Simulation summary

Calculations on MnNiSb₄ (P2/m) with r2SCAN meta-GGA yield a number of electrons in occupied 5p states per Sb atom of 3.4 and a centroid of the occupied Sb 5p PDOS (EF = 0) of -3.11 eV.

Calculations on C₃₂H₃₀CoN₂O₁₀ (P1̄) with r²SCAN+rVV10 yield a magnetic moment of 0.04 μ_B/atom.

Calculations on SrAg (Pnma) with r2SCAN meta-GGA yield a R(450 nm) of 61 %, a R(550 nm) of 59 %, a R(633 nm) of 66 % and a R(650 nm) of 66 %.

With r2SCAN meta-GGA, we obtain for Mg₂CrRh₅B₂ (P4/mbm) a g(EF) of 0.27 per eV per atom.

With r2SCAN meta-GGA, we obtain for CaNi2Sb2 (C2/m) a cell volume per atom of 20.2 Å^3/atom.

Calculations on AgAuBi₆ (R3̄) with r²SCAN+rVV10 yield a formation energy from the elements of 0.11 eV atom⁻¹.

Calculations on IrB (P-6m2) with r2SCAN meta-GGA yield an ε2 at 0.5 eV excluding the intraband (Drude) term of 57, an ε2 at 0.75 eV excluding the intraband (Drude) term of 42, an ε2 at 1 eV excluding the intraband (Drude) term of 29, an ε2 at 1.25 eV excluding the intraband (Drude) term of 22, an ε2 at 1.5 eV excluding the intraband (Drude) term of 19 and an ε2 at 2 eV excluding the intraband (Drude) term of 20.

Calculations on Ni(NH₃)₂Br₂ (C2/m) with r²SCAN+U+rVV10 yield a magnetic moment of 0.00 μ_B/atom.

Calculations on Rb3Ho2BiS6 (C2/m) with r²SCAN+rVV10 yield a me* of 0.67 mₑ.

Calculations on (NH₄)₂BeF₄ (Pnma) with r²SCAN+rVV10 yield an electric field gradient Vzz at Be of -0.08 ×10²¹ V/m², an EFG asymmetry (Be) of 0.84, an unsigned quadrupole coupling constant (QCC) of Be of 0.103 MHz and a position of the highest-frequency peak in the beryllium NQR spectrum of 0.057 MHz.

Calculations on Sc2NbRu5B2 (P4/mbm) with r2SCAN meta-GGA yield a number of electrons in occupied 2p states per B atom of 2.4 and a centroid of the occupied B 2p PDOS (EF = 0) of -3.93 eV.

Calculations on Zr₃CuAu₂Al₃ (P6̄2m) with r2SCAN meta-GGA yield a λ at the reflectance dip of 520 nm and a minimum reflectance of the dip of 52 %.

Calculations on HfPdPtIn (F4̄3m) with r2SCAN meta-GGA yield a λ at the reflectance dip of 540 nm and a minimum reflectance of the dip of 31 %.

With r2SCAN meta-GGA, we obtain for Ba₂FeNi₂N₂ (Cmce) a cell volume per atom of 19.9 Å^3/atom.

Calculations on SrPt₃Al₂ (P6/mmm) with r2SCAN meta-GGA yield a formation energy from the elements of -1.11 eV atom⁻¹.

With r2SCAN meta-GGA, we obtain for La2MgAu3Zn4 (P-4m2) a calculated bandgap of 0.00 eV.